r2SCAN meta-GGA run on NiCuSb2 (P-3m1) finished: interband ε2 (3 eV) = 12, interband ε2 (5 eV) = 7.8
r2SCAN meta-GGA run on Ga1 Mn2 Nb1 (No. 123) finished: interband ε2 (0.5 eV) = 44, interband ε2 (0.75 eV) = 34, interband ε2 (1 eV) = 27, interband ε2 (1.25 eV) = 21, interband ε2 (1.5 eV) = 17, interband ε2 (2 eV) = 19